Simulation summary

Rb2Mg3H8(31-1) surface (C2/m, monoclinic); r2SCAN meta-GGA; ionization energy: 5.05 eV
orthorhombic yttrium orthoaluminate; a learned potential, quasi-harmonic to first order, on a structure that the potential relaxed and DFT didn't; average linear thermal expansion coefficient at 300 K (machine-learning potential): 6.5 ×10⁻⁶ K⁻¹; mean linear thermal expansion coefficient from 300 to 1000 K predicted by a machine-learning potential: 8.3 ×10⁻⁶ K⁻¹; Grüneisen γ (300 K, ML potential): 1.39; (∂P/∂T)_V at 300 K from a machine-learned interatomic potential: 4.06 MPa/K; MLIP-predicted coefficient of thermal expansion α_a at 300 K: 2.7 ×10⁻⁶ K⁻¹; coefficient of thermal expansion in the b direction at 300 K calculated with a machine learning interatomic potential: 8.0 ×10⁻⁶ K⁻¹; vs measured: linear thermal expansion coefficient = 9 10⁻⁶/K (perovskite, single crystal)
Hf2TiC3 (Immm, orthorhombic); r2SCAN meta-GGA; bulk elastic modulus: 247 GPa
Rb3AuPb4(110) surface (Pmmn, orthorhombic), another cut; r2SCAN meta-GGA (remark: may be polar); surface formation energy: 0.23 J m-2
ScPtBi (P4/nmm); r2SCAN meta-GGA; formation energy: -0.73 eV/atom
Pr3Ge2Si2(112) surface (Immm, orthorhombic); r2SCAN meta-GGA; surface formation energy: 0.86 J m-2
boron carbide (Cm, monoclinic); HSE06 hybrid DFT; calculated smallest valence-to-conduction band separation at the same k-point: 4.13 eV; vs measured: B4C (rhombohedral, R-3m): band gap = 2.1 eV (298 K, listed as direct)
wolframite-type manganese molybdate (P2/c, monoclinic); r²SCAN+U; G: 40 GPa; elastic modulus: 109 GPa
BiCo2O6 (P-31m, trigonal); r2SCAN meta-GGA (remark: the magnetic order is undecided); magnetic moment: 0.15 μ_B/atom
MgMo2O4 (Fd-3m); HSE06 hybrid DFT; calculated smallest valence-to-conduction band separation at the same k-point: 2.62 eV; crystal density: 5.71 g/cm³; formation energy with respect to competing phases: 121 meV/atom
V3W2 (C2/m, monoclinic), no spin; r2SCAN meta-GGA; crystal density: 12.10 g/cm³; cohesive energy per atom: 6.05 eV/atom; density of states at the Fermi level: 1.052 per eV per atom
ferric titanate (C2/c, monoclinic); r²SCAN+U; formation energy: -2.27 eV/atom; vs measured: Fe2TiO5 (pseudobrookite, Cmcm): formation enthalpy = -1753.5 kJ/mol (298 K)